Compound; Space group; Method; Calculated largest E_g near the Fermi energy [eV]; Calculated HOMO-LUMO gap [eV]
InGa3P4; Amm2; PBEsol0; 2.461; 2.461